Simulation summary

Q: What does r²SCAN+rVV10 give for CSe2 (space group Pa-3) (at 1.5 GPa)?
A: The reciprocal of the direction-averaged inverse hole effective mass is 0.899 m0.